Calculated properties

We ran RPBE on r2SCAN geometries on Ga_B in titanium diboride (TiB₂) (space group P6/mmm) (element-rich limits at μi = μi(pure element) or where a vacancy formation energy reaches zero, other compounds neglected) (remark: not checked against measurements; may not be converged with the cell's size) and found that its solution energy (Ti-rich, Ga from bulk Ga) is 2.65 eV and its solution energy (B-rich, Ga from bulk Ga) is 4.20 eV. When Al on Hf's site next to N on O's site in HfO2 (space group Pca21) (charge +3, spin 1/2, on the O site with 3 Hf at a mean 2.10 Å, about C1 symmetry, nucleus: O with 1 N at 1.35 Å and 2 Hf at 2.21 to 2.29 Å, 1.35 Å from the atom with the most spin) is calculated with DD-PBE0 on HSE06 geometries (remark: the electron may be partly the host's own), the isotropic ¹⁷O hyperfine coupling a is -11.6 MHz, the axial ¹⁷O hyperfine coupling b (A∥ = a + 2b) is -22.1 MHz, the quadrupole coupling eQVzz/h of ¹⁷O is -13.1 MHz and the net spin on the atom (in its Voronoi cell) is 0.119 electrons. We ran rev-vdW-DF2 + harmonic transition-state theory on near-surface diffusion of atomic O into the Ru(10-11) slab (15.1 at./nm² of adsorbed O (10 per simulation cell), surface-to-subsurface migration of the weakest-bound atom between its most stable sites, final depth up to 2.15 Å, others as surface spectators) (remark: not checked against measurements; a lower route may have been missed; the highest saddle may be that of a move along the surface) and found that its log10 of the rate constant in s⁻¹ (200 °C) is -12.5, its log10 of the rate constant in s⁻¹ (300 °C) is -8.1 and its log10 of the rate constant in s⁻¹ (400 °C) is -5.0. When a Zn atom (with a share of the trapped electrons; neighbours O at 1.97, 2.00 and 2.01 Å; nearest metal In at 2.65 Å; 2.88 Å from the defect) at an O vacancy holding one H (charge -1; as H on metal; the missing O was bonded to 1 Ga and 3 Zn; nearest metals Ga at 1.8 Å, Zn at 1.9 Å, Zn at 2.5 Å, Zn at 2.9 Å and Zn at 3.3 Å) in amorphous InGaZnO_x (In/Ga/Zn molar ratio 2/1/3) is calculated with LAK on r2SCAN geometries (remark: such values missed their lab check; a learned potential made the glass; it may ionize in a larger cell; metals trap two of the electrons, and in HSE06 such forms are almost never as stable as charge +1), the quadrupole coupling C_Q of ⁶⁷Zn is 31.8 MHz and the field-gradient asymmetry η is 0.16. We ran DD-PBE0 on HSE06 geometries on the S_C-Ge_C associate in diamond (carbon) (charge -1, spin 1/2, about Cs symmetry, nucleus: Ge with 3 C at 1.77 to 1.78 Å and 1 S at 1.98 Å, part of the defect, 2.71 Å from the atom with the most spin) and found that its quadrupole coupling eQVzz/h of ⁷³Ge is -13.7 MHz and its net spin on the atom (in its Voronoi cell) is 0.007 electrons. We ran PBE0-D3(BJ)/SMD//B3LYP-D4 on the aqueous cleavage of the Si-O bond of Si(OH)3-OC2H5 (a cluster model of deposited SiO2) by water (helped by H3PO4) (3 extra explicit H2O, [etchant] = 1 M, associative pathway) (remark: this method missed its lab check) and found that its Gibbs energy barrier at 25 °C (largest rise from the reactants or any minimum reached first) is 67.3 kJ/mol and its log10 of the Eyring rate per bond in s⁻¹ (25 °C, 1 mol/L of etchant) is 1.0. We ran RPBE on rescaled r2SCAN geometries on a free-standing 0.68 nm thick (112) film of NbAs (space group I41md) (6 atomic layers, unlike faces with the top one Nb-terminated, with 3.2 Cl atoms/nm² adsorbed in an ordered layer on the top face, 300 K, current along [1-10]) (remark: not checked against measurements; functionals differ widely on its moments; very sensitive to the Fermi level; for the clean film: very sensitive to the Fermi level) and found that its ratio to the clean film's ballistic conductance (along the same crystal direction) is 1.37. When a C atom (in C12H9Co2O6; bonded to 4 C) of reacted dicobalt hexacarbonyl tert-butylacetylene (split into C12H9Co2O6 (on Pt) and H (on Pt)) on bare Pt(111) (coverage 0.94 per nm²) is calculated with PBEsol ΔSCF on r2SCAN+rVV10 geometries (remark: its lab check passed, but had no case like this; other products may be lower), the core-level C 1s binding energy (from the Fermi level, calibrated to one measured line) is 284.42 eV. We ran DD-PBE0 on HSE06 geometries on Fe_Si in zinc blende Si₀.₅Ge₀.₅ (an ordered alloy, charge 0, spin 2, about C3v symmetry, nucleus: Ge with 4 Si at 2.39 to 2.40 Å, 6.06 Å from the atom with the most spin, mean of 6 alike) (remark: the isotropic part lacks core polarization) and found that its isotropic ⁷³Ge hyperfine coupling a is -1.44 MHz and its axial ⁷³Ge hyperfine coupling b (A∥ = a + 2b) is -0.28 MHz. We ran HSE06 on Re_Zr in ordered Hf₀.₅Zr₀.₅O₂ (space group Cmmm) (Δμi = 0 for all elements, relative to the elemental phases) (remark: a hybrid suits this metal reservoir poorly; not checked against measurements) and found that its formation energy with Fermi level at valence band top (charge -1) is 11.22 eV and its formation energy with Fermi level at valence band top (charge -2) is 16.15 eV. We ran TASK on a Ga vacancy near the interface of SiO2 on the polar faces of Al0.25Ga0.75N (0.8 Å into the Al0.25Ga0.75N from interface 1, the metal face, (0001), of Al0.25Ga0.75N against SiO2, at a site bonded to 3 N + 1 O) (remark: one site in one model; a metastable level in HSE06; includes a wider rearrangement of the stack; the same calculation in HSE06 missed its lab check) and found that its transition level above valence band of Al0.25Ga0.75N (+1/0) is 1.79 eV. When cobalt aluminide (CoAl) (space group Pm-3m) ((110)[001] shear at a constant hydrostatic pressure of 8 GPa, other stress components relaxed, stress and strain relative to the hydrostatic state) is calculated with PBEsol (remark: not checked against measurements), the ideal shear strength (first peak of the true stress) is 26.2 GPa and the engineering shear strain at the peak stress is 28 %. We ran TASK on boron substituting for silicon with added hydrogen close to the interface between HfO₂ and Si(001) (3.1 Å inside the Si from interface 1, where its top (001) surface meets HfO₂) (remark: one site in one model; one charge is only metastable; the passivant doesn't stay bonded at the defect; the same calculation in HSE06 missed its lab check) and found that its transition level above valence band of Si (-1/-2) is 1.51 eV. When the aqueous conversion of [Cd(C4H4O6)(OH)(H2O)2]⁻ (distorted octahedral, singlet, ligand bound by 2 alcohol OH and 1 carboxyl O, protonated at coordinated alcohol O ×2) to [Cd(C4H3O6)(H2O)4]⁻ (trigonal prismatic, singlet, ligand bound by 1 alcohol O and 1 carboxyl O, protonated at alcohol O) (balanced by liquid water; ligand, in any protonation state: L-tartrate) is calculated with r2SCAN-D4/SMD//B3LYP-D4 with no outer waters (remark: not checked against measurements), the standard Gibbs energy change at 25 °C is 1.2 kJ/mol. We ran r2SCAN on Cu_Ti in tetragonal strontium titanate (space group I4/mcm) (total spin moment of 2 μB in the -1 charge state and 1 μB in the -2 charge state) (remark: depends on the cell's size; may include a distortion of the host itself) and found that its mass-weighted displacement ΔQ between the charge states (-1/-2) is 3.51 amu^½ Å and its largest displacement of an atom between the charge states (-1/-2) is 0.18 Å. When the gas-phase dissociative ionization e⁻ + MoCpH(CO) → MoH(CO) + Cp⁺ + 2 e⁻ is calculated with CCSD(T)//ωB97X-D3(BJ) (remark: not checked against measurements; a large triples correction), the thermochemical threshold energy at 0 K is 12.64 eV. We ran HSE06 on the Cᵢ-Bi_Si associate in diamond cubic silicon (space group Fd-3m) (total spin moment of 0 μB in the +1 charge state and 1 μB in the 0 charge state, with a metastable structure in the 0 charge state) (remark: such values missed their lab check) and found that its emission width at 0 K (electron capture at charge +1) is 0.07 eV and its emission width at 0 K (hole capture at charge 0) is 0.13 eV. When the ligand transfer F* + Hhfac → hfac* + HF, which hands hfac to a top Al atom (originally bonded to 5 F) on α-phase AlF₃(11-20) (in-plane supercell area: 1.39 nm2) is calculated with r2SCAN+rVV10, the O-Al distance at the transition state (a bond that the reaction forms) is 1.77 Å, the H-F distance at the transition state (a bond that the reaction forms) is 0.95 Å, the H-O distance at the transition state (a bond that the reaction breaks) is 2.23 Å, the F-Al distance at the transition state (a bond that the reaction breaks) is 1.94 Å and the lower bound on the transition state's imaginary frequency is 572 cm-1. We ran PBE0-D3(BJ)//ωB97X-D3(BJ) on the gas-phase dissociative electron attachment e⁻ + Zn(dmp)2 → Zn(dmp)⁻ (rearranged) + dmp (dmp: 3-dimethylaminopropyl) (remark: not checked against measurements) and found that its thermochemical threshold energy at 0 K is 2.71 eV. When Pd/β-Si₃N₄(0001) (single adatom, clean surface) is calculated with r2SCAN+rVV10 (remark: this method missed its lab check on metal adatoms; the surface is metastable, as it has a lower form), the adsorption energy from the free atom (negative if bound) is -4.340 eV. We ran r2SCAN on an O atom (bonded to 1 Ga and 2 Zn; 3.12 Å from the defect) at an O vacancy (charge 0; the missing O was bonded to 1 Ga and 2 Zn; nearest metals Ga at 1.5 Å, Zn at 1.6 Å, Zn at 1.7 Å, Zn at 3.5 Å and Zn at 3.6 Å) in amorphous Ga-Zn mixed oxide with a molar Ga-to-Zn ratio of 1:1 (remark: not checked against measurements; a learned potential made the glass; with the core hole its sign may differ) and found that its initial-state O 1s binding-energy shift (relative to its element's mean in the defect-free film) is -0.30 eV and its initial-state O 1s binding-energy shift (relative to the same atom without the defect) is 0.04 eV. We ran LAK on r2SCAN geometries on a Ga atom (bonded to 5 O; 3.90 Å from the defect) at interstitial H (charge +1; as a hydroxyl; nearest metals Ga at 2.5 Å, In at 2.6 Å, Ga at 2.7 Å, In at 2.9 Å and Ga at 2.9 Å) in amorphous InGaZnO_x (In/Ga/Zn molar ratio 2/3/1) (remark: such values missed their lab check; a learned potential made the glass) and found that its quadrupole coupling C_Q of ⁷¹Ga is -9.9 MHz. We ran r2SCAN-D4/SMD//B3LYP-D4 with no outer waters on the complexation reaction [Sc(C₂O₄)(H₂O)₅]⁺ + C₂O₄²⁻ → [Sc(C₂O₄)₂(H₂O)₃]⁻ + 2 H₂O in water (ligand, in any protonation state: oxalate) (remark: the same calculation in ωB97M-V/SMD missed its lab check; the method's mean absolute error on like measurements is 10.1 log units) and found that its log10 of the binding constant at 25 °C is 16.7. When ZrO₂ (polar orthorhombic, No. 29) doped with Sr and Ta on 6.25% and 12.5% of the cation sites respectively (zero pressure, one Zr₂₆Ta₄Sr₂O₆₄ SQS) is calculated with HSE06 (remark: not checked against measurements), the Hill bulk modulus is 168 GPa and the Hill shear modulus is 89 GPa. We ran LAK with a full core hole on r2SCAN geometries on an O atom (neighbours Zn at 1.87 Å (which has 3 O), Zn at 2.06 Å (4 O), In at 2.23 Å (5 O), In at 2.30 Å (5 O); 3.11 Å from the defect) at an O vacancy (charge +2; the missing O was bonded to 2 In and 2 Zn; nearest metals Zn at 2.3 Å, In at 2.3 Å, In at 2.4 Å, Zn at 2.9 Å and Zn at 3.2 Å) in amorphous In-Ga-Zn oxide (In:Ga:Zn = 1:1:2) (remark: such values missed their lab check; a learned potential made the glass; includes a lasting rearrangement of the glass) and found that its shift of the onset of the O K-edge absorption (relative to the same atom without the defect) is 0.01 eV and its shift of the centroid of the O K-edge absorption (relative to the same atom without the defect) is -0.22 eV. When B diffusion along the Σ5 (001) twist grain boundary in bcc Mo is calculated with PBEsol (remark: the same calculation in r2SCAN missed its lab check), the migration barrier of the interstitial B (along [310]) is 1.81 eV and the migration barrier of the interstitial B (along [-130]) is 1.81 eV. When a Ga atom (bonded to 4 O; to 5 O without the defect; 2.42 Å from the defect) at an O vacancy (charge +2; the missing O was bonded to 1 In, 2 Ga and 1 Zn; nearest metals In at 2.3 Å, Ga at 2.3 Å, Ga at 2.4 Å, Zn at 2.9 Å and Ga at 3.0 Å) in amorphous InGaZnO_x (In/Ga/Zn molar ratio 3/2/1) is calculated with HSE06 on r2SCAN geometries (remark: such values missed their lab check; a learned potential made the glass), the quadrupole coupling C_Q of ⁷¹Ga is 34.0 MHz. We ran r2SCAN ΔSCF on HSE06 geometries on a C atom (bonded to 4 Si at 1.77 to 1.87 Å; 2.8 Å from the defect's centre; 1.6 Å into the 4H-SiC from the interface at the Si face (0001) of 4H-SiC) at interstitial H (charge +1; 1.1 Å into the amorphous SiO2 from the interface at the Si face (0001) of 4H-SiC) in a stack of SiO₂ on the {0001} faces of 4H-SiC (remark: atoms' shifts narrowly missed their lab check; one small model of the interface) and found that its core-level C 1s binding-energy shift (relative to the mean line inside the 4H-SiC without the defect) is 0.25 eV. We ran r2SCAN ΔSCF on r2SCAN+rVV10 geometries on a C atom (bonded to 3 H and Hf) of intact adsorbed HfCp2Me2 on dried amorphous SiO2, with strained, exposed Si and 1.4 free OH per nm² (coverage 0.69 per nm²) (remark: not checked against measurements; one small patch, and a learned potential made the glass; the surface is metastable, as it has a lower form; partly dissociated, with a bond stretched by over 18%; at best metastable, as a reacted form is lower) and found that its core-level C 1s binding-energy shift (relative to C bonded to 3 H and Hf in gaseous HfCp2Me2) is 1.57 eV, its initial-state part of the C 1s shift (relative to C bonded to 3 H and Hf in gaseous HfCp2Me2) is 2.13 eV and its final-state (screening) part of the C 1s shift (relative to C bonded to 3 H and Hf in gaseous HfCp2Me2) is -0.56 eV. We ran PBEsol + non-self-consistent spin-orbit coupling on rescaled r2SCAN geometries on a freestanding (100) thin film (t = 1.18 nm) of AlMo₃ (space group Pm-3n) (9 atomic layers thick, Al/Mo-terminated on both sides, at 300 K, current parallel to the better-conducting in-plane <100> axis) (remark: not checked against measurements) and found that its ballistic conductance per width is 12.2 G₀/nm, its ballistic conductance per cross-sectional area is 0.808 ×10¹⁵ S/m², its ratio to the bulk's ballistic conductance per area is 1.46 and its ratio to the bulk's conductivity (at the same constant relaxation time) is 1.30. We ran r2SCAN ΔSCF on r2SCAN+rVV10 geometries on a C atom (bonded to O and Co; one of 5 alike) of intact adsorbed dicobalt hexacarbonyl tert-butylacetylene on bare, unpassivated (-111) surface of the monoclinic polymorph of ZrO₂ (adsorbed at an areal density of 0.75/nm²) (remark: not checked against measurements; at best metastable, as a reacted form is lower; less sure, as electrons probably drifted into a level that the hole pulls down) and found that its core-level C 1s binding-energy shift (relative to C bonded to O and Co in gaseous CCTBA, a mean over 6 such atoms) is -1.19 eV and its final-state (screening) part of the C 1s shift (relative to C bonded to O and Co in gaseous CCTBA, a mean over 6 such atoms) is -0.99 eV. When a free-standing 0.52 nm thick (100) film of Ni (space group Fm-3m) (3 atomic layers, 300 K, current along [001]) is calculated with PBEsol (remark: not checked against measurements), the ballistic conductance per width is 11.9 G₀/nm, the ballistic conductance per cross-sectional area is 1.77 ×10¹⁵ S/m², the ratio to the bulk's ballistic conductance per area is 0.912, the ratio to the bulk's conductivity (at the same constant relaxation time) is 0.964 and the share of the ballistic conductance in the majority spin channel is 31 %.